{"formula": "monoclinic IrCo5 intermetallic", "sg": "#12", "case": "+0.5% [100] uniaxial strain", "xc": "SevenNet-0 (machine-learned potential)", "strain energy [meV per atom]": 0.211, "σ (uniaxial, tension positive) [GPa]": 1.111}
{"formula": "orthorhombic silver copper mercury iodide (AgCuHgI4)", "sg": "#16", "case": "-1% (001) biaxial strain", "xc": "PET-MAD-S 1.6 (machine-learned potential)", "strain energy [meV per atom]": 0.507, "average in-plane stress (tensile positive) [GPa]": -0.206}
{"formula": "cubic potassium fluoride (KF)", "sg": "#225", "case": "uniaxial ε_[111] = +1.5%, ε⊥ = 0", "xc": "LDA", "strain energy [meV per atom]": 0.360, "σ (uniaxial, tension positive) [GPa]": 0.923}
{"formula": "orthorhombic TiF2Cl2", "sg": "#65", "case": "-1% (010) biaxial strain", "xc": "CHGNet 0.3.0+D3(BJ) (machine-learned potential)", "strain energy [meV per atom]": 2.125, "average in-plane stress (tensile positive) [GPa]": -1.662}
{"formula": "rutile-type silicon(IV) oxide", "case": "+2.4% shear, axes [100] and [001]", "xc": "BKS (force field)", "strain energy [meV per atom]": 3.779, "shearing stress (τ) [GPa]": 6.612}
{"formula": "trigonal ZnAl2 intermetallic", "sg": "#164", "case": "(0001) plane strained biaxially by -3%, remaining dimensions unchanged", "xc": "PET-OMAD-S (machine-learned potential)", "strain energy [meV per atom]": 17.40, "average in-plane stress (tensile positive) [GPa]": -6.711}
{"formula": "rock salt lithium chloride", "sg": "#225", "case": "-1% (001) biaxial strain", "xc": "PBE+D3(BJ)", "strain energy [meV per atom]": 1.241, "average in-plane stress (tensile positive) [GPa]": -0.876}
{"formula": "rhombohedral mercury zinc oxide (HgZn2O3)", "sg": "#146", "case": "+3.6% (0001) biaxial strain", "xc": "PBEsol", "strain energy [meV per atom]": 13.55, "average in-plane stress (tensile positive) [GPa]": 4.508}
{"formula": "tetragonal ordered Ba0.5Sr0.5Si2", "sg": "#119", "case": "-1.5% (001) biaxial strain", "xc": "PET-OMAD-S (machine-learned potential)", "strain energy [meV per atom]": 3.496, "average in-plane stress (tensile positive) [GPa]": -1.655}
{"formula": "Fe7Ni", "sg": "P4/mmm", "case": "+3% shear strain between [110] and [001]", "xc": "PET-OMat-S (machine-learned potential)", "strain energy [meV per atom]": 3.263, "shearing stress (τ) [GPa]": 3.004}
{"formula": "ceria (ceric oxide)", "case": "-1% (001) biaxial strain", "xc": "PET-OMat-S+D3(BJ) (machine-learned potential)", "strain energy [meV per atom]": 3.292, "average in-plane stress (tensile positive) [GPa]": -3.969}
{"formula": "monoclinic ordered Ge0.5Si4.5C2", "sg": "#8", "case": "(100) plane strained biaxially by +1.5%, remaining dimensions unchanged", "xc": "PET-MAD-S 1.6 (machine-learned potential)", "strain energy [meV per atom]": 6.241, "average in-plane stress (tensile positive) [GPa]": 4.533}
{"formula": "Ta5WC6", "sg": "Cmmm", "case": "-1.5% uniaxial strain along [001]", "xc": "PBE", "remark": "doubtful", "strain energy [meV per atom]": 6.722}
{"formula": "tetragonal potassium lanthanum titanium oxide (KLaTi2O6)", "sg": "#121", "case": "+3% (001) biaxial strain", "xc": "PBEsol", "strain energy [meV per atom]": 21.00, "average in-plane stress (tensile positive) [GPa]": 9.196}
{"formula": "4H-carborundum", "sg": "#186", "case": "+0.75% (0001) biaxial strain", "xc": "LDA", "strain energy [meV per atom]": 2.023, "average in-plane stress (tensile positive) [GPa]": 4.522}
{"formula": "trigonal ordered CdS0.5Se0.5", "sg": "#156", "case": "-1.5% [0001] uniaxial strain", "xc": "PET-OMAD-S (machine-learned potential)", "strain energy [meV per atom]": 1.185, "σ (uniaxial, tension positive) [GPa]": -0.924}